Computed values

1. cubic PdNi₄In [F-43m, #216], Cd at the In position, 1 out of 4: HSE06 electronic DOS in a window of about ±0.4 eV centered on the Fermi energy 0.596 states/eV per atom
2. GaAlS2Se [Cm]: PET-OMat-S+D3(BJ) (machine-learned potential) mean atomic volume 22.3 Å^3/atom
3. CdHg4Se3S2 [P1]: BEEF-vdW mixing enthalpy with respect to I-4 CdHg₄Se₅ and I-4 CdHg₄S₅ 5.351 meV/atom
4. monoclinic CoPt₄Ni₃Si₈ [Pm, #6], Au at the Pt position (site 1 of 4), 1 out of 8: optB88-vdW (remark: doubtful: it includes the strain energy of another functional's geometry) substitution energy 1.72 eV
5. monoclinic Ba₂LuBiO₆ [C2/m, #12], neutral O vacancy defect (4-fold site), 30-atom supercell, elemental reference states: SevenNet-0 (machine-learned potential) defect formation enthalpy ΔH_f 2.31 eV
6. Mg3Zr4 [I4/mmm], (001) surface, 16.9 Å film: HSE06 calculated E_g 0.00 eV
7. TiPd2In [P63/mmc], (11-20) surface, 8.7 Å film: HSE06 calculated E_g 0.00 eV
8. tetragonal MgBeSnPbP₄ [I-4, #82]: SevenNet-0 (machine-learned potential) bulk modulus 57 GPa
9. tetragonal CoTi₂Si₂ (1 0 0) [P4/mbm, #127], 8.8 Å thick: HSE06 vacuum work function 4.12 eV
10. tetragonal Y₂PtIn [P4/mmm, #123]: r2SCAN+SOC E_f -0.95 eV/atom
11. tetragonal Ta₅Fe [P4/mmm, #123]: PBEsol bulk modulus 215 GPa
12. Ba3In4Ge2 [C2/m]: r2SCAN electronic DOS in a window of about ±0.4 eV centered on the Fermi energy 0.272 states/eV per atom
13. monoclinic Rb₃LaCl₆ (0 1 0) [C2/m, #12], 12.0 Å thick: r2SCAN E_vac − E_CBM 2.52 eV
14. Ti5Mo3C2N2 [C2], P substituting for C (next to 3 Mo and 3 Ti), 1 in 6: PBEsol electronic DOS in a window of about ±0.4 eV centered on the Fermi energy 0.673 states/eV per atom
15. monoclinic Sc₆Ru₅Fe [C2/m, #12], Ni at the Ru position (site 1 of 3), 1 out of 10: PET-OMat-S (machine-learned potential) substitution energy -0.27 eV
16. TiTa5Ge3 [R3]: HSE06 electronic DOS in a window of about ±0.4 eV centered on the Fermi energy 0.370 states/eV per atom
17. orthorhombic K₂PbO₃ [Cmc2₁, #36], Sc at the Pb position, 1 out of 6: vdW-DF-cx total spin moment per cell 0.998 Bohr magnetons, maximum site-projected spin moment 0.611 Bohr magnetons
18. HfZrV2S8 [C2/m]: r2SCAN+D3(BJ) mean atomic volume 19.9 Å^3/atom
19. tetragonal Ru₂Co₃Al₅ [P4/mmm, #123]: r2SCAN+rVV10 electronic DOS in a window of about ±0.2 eV centered on the Fermi energy 0.385 states/eV per atom
20. triclinic Y₆Ge₂SbSe₃ [P-1, #2], neutral Sb-on-Se antisite (site 1 of 2), supercell of 36 atoms: HISS electronic DOS in a window of about ±0.4 eV centered on the Fermi energy 0.130 states/eV per atom
21. Cs₂Se, film, in (010) orientation,, t ≈ 10 Å, outermost Cs atoms replaced with Rb: HSEsol ionization potential (IP) 3.46 eV
22. La2Zr3Zn2 [R3m], (11-20) surface, 10.2 Å film: r2SCAN vacuum work function 3.17 eV
23. monoclinic ordered GeS₀.₂₅Se₀.₇₅ [Pm, #6]: LDA (remark: doubtful: it includes the strain energy of another functional's geometry) E_f -0.23 eV/atom
24. Hg2Zn3Se4Te [Imm2]: r2SCAN mean atomic volume 26.4 Å^3/atom
25. Sc2AgAuSn2S8 [Imm2]: r2SCAN calculated E_g 0.29 eV
26. Ga₃Al₂NP₄, film, in (010) orientation,, thickness ≈ 8 Å, indices referred to the ordered cell: LDA ionization potential (IP) 5.72 eV
27. monoclinic TiSn₂S₂Se₄ [Cm, #8], P at the Se position (site 1 of 4), 1 out of 12: rVV10 electronic DOS in a window of about ±0.4 eV centered on the Fermi energy 0.436 states/eV per atom
28. Sc5Si3 [P63/mcm], Y substituting for Sc (15-fold site), 1 in 30: HSE06 electronic DOS in a window of about ±0.4 eV centered on the Fermi energy 0.433 states/eV per atom
29. rhombohedral Co₄NiCu₂ [R3m, #160], Ir at the Co position (next to 6 Co, 3 Cu and 3 Ni), x_Ir = 6.25%: EV93 electronic DOS in a window of about ±0.4 eV centered on the Fermi energy 0.949 states/eV per atom, spin polarization near the Fermi level -63.53 %, total spin moment per cell 28.18 Bohr magnetons, maximum site-projected spin moment 1.737 Bohr magnetons
30. hexagonal Ta₂Nb₄VN₇ [P-6m2, #187], S at the N position (site 4 of 4), x_S = 3.57%: PBEsol+DMFT largest long-lived d-shell local moment in the paramagnetic state 0.097 Bohr magnetons, maximum instantaneous local moment of a d shell 1.714 Bohr magnetons
31. rhombohedral ordered AlP₀.₅As₀.₅ [R3m, #160], neutral As vacancy defect (site 1 of 4), 48-atom supercell, elemental reference states: PBEsol defect formation enthalpy ΔH_f 3.73 eV
32. tetragonal Rh₄CuZn₃ [I4/mmm, #139], neutral Rh-on-Cu antisite, supercell of 32 atoms: SOGGA electronic DOS in a window of about ±0.4 eV centered on the Fermi energy 1.061 states/eV per atom